{"formula": "Y5PSe5", "sg": "C2/m", "xc": "r2SCAN+rVV10", "permittivity at 633 nm (ε1)": 2.6, "permittivity at 633 nm (ε2)": 1.1}